DFT results

At the GGA-PBEsol level, InBPSb (space group Pmm2) shows a density of electronic states g(E) within roughly 0.2 eV on either side of the Fermi level of 0.454 states/eV per atom and a ⟨vF⟩ of 6.846 10⁵ m/s.